Calculated properties

B2GP-PLYP-D3(BJ)//ωB97X-D3(BJ) gives AuCl⁺ formation from gas-phase AuCl2 (e⁻ + AuCl2 → AuCl⁺ + Cl + 2e⁻) (remark: not checked against measurements) a thermochemical threshold energy at 0 K of 12.84 eV.
r2SCAN-D4//ωB97X-D3(BJ) gives gas-phase CF3⁺ formation via e⁻ + C6F12O → CF3CFC(O)CF2CF3 + CF3⁺ + 2e⁻ (parent molecule: perfluoro(2-methyl-3-pentanone)) a thermochemical threshold energy at 0 K of 12.10 eV.
PBE0-D3(BJ)//ωB97X-D3(BJ) gives the gas-phase dissociative ionization e⁻ + OsO2F2 → OsO2F + F⁺ + 2 e⁻ (remark: not checked against measurements) a thermochemical threshold energy at 0 K of 20.78 eV.
PBE0-D3(BJ)//ωB97X-D3(BJ) predicts that the gas-phase dissociative ionization e⁻ + Si(OMe)3(StBu) → Si(OMe)2(StBu) + OCH3⁺ (rearranged) + 2 e⁻ (remark: not checked against measurements) has a thermochemical threshold energy at 0 K of 12.22 eV.
r2SCAN-D4//ωB97X-D3(BJ) gives the gas-phase dissociative electron attachment e⁻ + HfMeCl → HfCl⁻ + CH3 (remark: not checked against measurements) a thermochemical threshold energy at 0 K of 2.50 eV.
B2GP-PLYP-D3(BJ)//ωB97X-D3(BJ) gives the gas-phase dissociative electron attachment e⁻ + nPrCHO → CH2CHO + C2H5⁻ (parent molecule: butanal) (remark: not checked against measurements) a thermochemical threshold energy at 0 K of 3.75 eV.
r2SCAN-D4//ωB97X-D3(BJ) predicts that the gas-phase dissociative ionization e⁻ + NMe3 → CH2NMe2 + H⁺ + 2 e⁻ (parent molecule: trimethylamine) has a thermochemical threshold energy at 0 K of 17.30 eV.
B2GP-PLYP-D3(BJ)//ωB97X-D3(BJ) gives the gas-phase dissociative ionization e⁻ + Ir(allyl)2 → Ir(allyl)⁺ + allyl + 2 e⁻ (remark: not checked against measurements) a thermochemical threshold energy at 0 K of 10.69 eV.
r2SCAN-D4//ωB97X-D3(BJ) predicts that the gas-phase electron-impact dissociative ionization Si(OH) + e⁻ → OH⁺ + Si + 2e⁻ (remark: not checked against measurements) has a thermochemical threshold energy at 0 K of 17.97 eV.
r2SCAN-D4//ωB97X-D3(BJ) predicts that the gas-phase dissociative ionization e⁻ + SiF(NH2)3 → SiF(NH2)2⁺ + NH2 + 2 e⁻ (remark: not checked against measurements) has a thermochemical threshold energy at 0 K of 11.03 eV.
B2GP-PLYP-D3(BJ)//ωB97X-D3(BJ) gives Pt⁻ production from gas-phase PtBr by electron attachment with Br atom loss (remark: not checked against measurements; includes a large, rough spin-orbit shift) a thermochemical threshold energy at 0 K of 0.89 eV.
B2GP-PLYP-D3(BJ)//ωB97X-D3(BJ) predicts that the loss of F⁻ from RuHF on gas-phase electron attachment to leave neutral RuH (remark: not checked against measurements; a ground state's spin is unsure) has a thermochemical threshold energy at 0 K of 1.01 eV.
CCSD(T)//ωB97X-D3(BJ) predicts that the O⁻ + SBr⁺ ion-pair channel of gas-phase SOBr under electron impact (remark: not checked against measurements) has a thermochemical threshold energy at 0 K of 12.55 eV.
CCSD(T)//ωB97X-D3(BJ) predicts that the gas-phase dissociative electron attachment e⁻ + GaCl(OMe) → GaCl⁻ + OCH3 (remark: not checked against measurements) has a thermochemical threshold energy at 0 K of 1.32 eV.
CCSD(T)//ωB97X-D3(BJ) predicts that the gas-phase dissociative ionization e⁻ + MgH → Mg + H⁺ + 2 e⁻ (remark: not checked against measurements) has a thermochemical threshold energy at 0 K of 14.86 eV.
PBE0-D3(BJ)//ωB97X-D3(BJ) predicts that the gas-phase dissociative electron attachment e⁻ + SnMeI → SnMe⁻ + I (remark: not checked against measurements) has a thermochemical threshold energy at 0 K of 1.92 eV.
ωB97M-V//ωB97X-D3(BJ) predicts that ZrF3(NH3)⁺ formation from gas-phase ZrF4(NH3) (e⁻ + ZrF4(NH3) → ZrF3(NH3)⁺ + F + 2e⁻) (remark: not checked against measurements) has a thermochemical threshold energy at 0 K of 12.74 eV.
r2SCAN-D4//ωB97X-D3(BJ) gives electron-induced heterolysis of gas-phase Fe(C6H6) into the Fe anion and the C6H6 cation (remark: not checked against measurements) a thermochemical threshold energy at 0 K of 9.76 eV.
PBE0-D3(BJ)//ωB97X-D3(BJ) gives the Br⁻ + CHI⁺ ion-pair channel of gas-phase CHBrI under electron impact (remark: not checked against measurements) a thermochemical threshold energy at 0 K of 8.54 eV.
r2SCAN-D4//ωB97X-D3(BJ) predicts that the polar dissociation of an isolated W(CO)2(PH3) molecule to W(CO)2⁻ and PH3⁺ by electron impact (remark: not checked against measurements) has a thermochemical threshold energy at 0 K of 10.05 eV.
r2SCAN-D4//ωB97X-D3(BJ) gives the gas-phase dissociative electron attachment e⁻ + SnEt3Cl → SnEt2Cl + C2H5⁻ (remark: not checked against measurements) a thermochemical threshold energy at 0 K of 2.84 eV.
B2GP-PLYP-D3(BJ)//ωB97X-D3(BJ) gives the gas-phase dissociative electron attachment e⁻ + BCl2(Me-amd) → BCl(Me-amd) + Cl⁻ (Me-amd: N,N'-dimethylacetamidinato) (remark: not checked against measurements) a thermochemical threshold energy at 0 K of 0.91 eV.
r2SCAN-D4//ωB97X-D3(BJ) predicts that the gas-phase dissociative electron attachment e⁻ + RhCp(C4H6) → Rh(C4H6) + Cp⁻ (ligand: butadiene) (remark: not checked against measurements) has a thermochemical threshold energy at 0 K of 2.72 eV.
PBE0-D3(BJ)//ωB97X-D3(BJ) predicts that the gas-phase dissociative ionization e⁻ + HfCpF2 → HfF2 + Cp⁺ + 2 e⁻ (remark: not checked against measurements; the spin-orbit correction may lower a closed shell slightly too much) has a thermochemical threshold energy at 0 K of 12.69 eV.
r2SCAN-D4//ωB97X-D3(BJ) gives the Br⁻ + CHF2⁺ ion-pair channel of gas-phase CHF2Br under electron impact (remark: not checked against measurements) a thermochemical threshold energy at 0 K of 8.39 eV.
PBE0-D3(BJ)//ωB97X-D3(BJ) gives the loss of F⁻ from SiF(OH) on gas-phase electron attachment to leave neutral Si(OH) (remark: not checked against measurements) a thermochemical threshold energy at 0 K of 3.09 eV.
PBE0-D3(BJ)//ωB97X-D3(BJ) gives the H⁻ + Co(CO)⁺ ion-pair channel of gas-phase CoH(CO) under electron impact (remark: not checked against measurements) a thermochemical threshold energy at 0 K of 9.20 eV.
ωB97M-V//ωB97X-D3(BJ) gives the gas-phase dissociative ionization e⁻ + CrCl2 → CrCl + Cl⁺ + 2 e⁻ (remark: not checked against measurements) a thermochemical threshold energy at 0 K of 16.79 eV.
r2SCAN-D4//ωB97X-D3(BJ) predicts that the gas-phase ion-pair formation e⁻ + AlMe2(CF3) → AlMe(CF3)⁺ (rearranged) + CH3⁻ + e⁻ (remark: not checked against measurements) has a thermochemical threshold energy at 0 K of 9.39 eV.
r2SCAN-D4//ωB97X-D3(BJ) predicts that gas-phase CO⁺ formation via e⁻ + Ni(CO)2(PH3) → Ni(CO)(PH3) + CO⁺ + 2e⁻ (remark: not checked against measurements) has a thermochemical threshold energy at 0 K of 15.74 eV.
PBE0-D3(BJ)//ωB97X-D3(BJ) gives gas-phase negative ion formation via e⁻ + AlH(SH) → Al(SH)⁻ + H (remark: not checked against measurements) a thermochemical threshold energy at 0 K of 1.39 eV.
B2GP-PLYP-D3(BJ)//ωB97X-D3(BJ) predicts that the gas-phase dissociative ionization e⁻ + InMe(OEt) → InMe⁺ + OEt + 2 e⁻ (remark: not checked against measurements; a structure keeps a stray imaginary mode) has a thermochemical threshold energy at 0 K of 9.16 eV.